{"compound": "AgInCr4Se8", "space_group": "F-43m", "system": "(110) surface, ending in half a plane of Se over Cr, from the bulk band edges", "method": "hybrid DFT (HSE06)", "electron affinity [eV]": 4.87}
{"compound": "BaCo2(AsO4)2", "space_group": "R-3", "system": "(01-15) surface, ending in O over O, from the bulk band edges", "method": "hybrid DFT (HSE06)", "electron affinity [eV]": 3.68}
{"compound": "MgAl2O4 spinel", "space_group": "Fd-3m", "system": "(110) surface, ending in half a plane of Al over O, from the bulk band edges", "method": "DFT (r2SCAN)", "electron affinity [eV]": 1.08}
{"compound": "Al2Cs2As2O7(010) surface", "space_group": "No. 44", "system": "top layer Cs2O, then AlO, from the bulk band edges", "method": "hybrid DFT (HSE06)", "electron affinity [eV]": -0.38}
{"compound": "Al2CS(001) surface", "space_group": "No. 122", "system": "top layer a half-occupied layer of Al, then CS, from the bulk band edges", "method": "DFT (r2SCAN)", "electron affinity [eV]": 3.43}
{"compound": "BZT (Ta2ZnBa3O9)", "system": "(0001) surface plane, top layer a half-occupied layer of Zn, then Ba, from the bulk band edges", "method": "DFT (r2SCAN)", "electron affinity [eV]": 0.64}
{"compound": "CdLiCsP2O7(110) surface", "space_group": "No. 26", "system": "top layer 2 Cs, then O, from the bulk band edges", "method": "hybrid DFT (HSE06)", "electron affinity [eV]": 1.27}
{"compound": "ZrCdRbF7(010) surface", "space_group": "No. 63", "system": "top layer a half-occupied layer of Rb, then F, from the bulk band edges", "method": "hybrid DFT (HSE06)", "electron affinity [eV]": 0.86}
{"compound": "monoclinic MnGeO3(010) surface", "system": "top layer 2 O, then Mn, from the bulk band edges", "method": "hybrid DFT (HSE06)", "electron affinity [eV]": 3.69}
{"compound": "RbSbF6(10-11) surface", "space_group": "No. 148", "system": "top layer a half-occupied layer of Rb, then F, from the bulk band edges", "method": "hybrid DFT (HSE06)", "electron affinity [eV]": 1.88}
{"compound": "BiKP2S7(010) surface", "space_group": "No. 14", "system": "top layer S, then KS, from the bulk band edges", "method": "r2SCAN+rVV10", "electron affinity [eV]": 3.22}
{"compound": "Y6CrGe2S14", "space_group": "P1", "system": "(010) surface, ending in S over S and Y, from the bulk band edges", "method": "hybrid DFT (HSE06)", "electron affinity [eV]": 3.41}